Computed values

At the r²SCAN level, trigonal Al2SrC2 (#164) (-0.5% biaxial strain in the (0001) plane) shows an ε⊥ (normal to the (0001) plane) of 0.177 %.
According to r²SCAN, tetragonal Zr2SiGeO8 (#119) has a computed energy gap of 5.2 eV.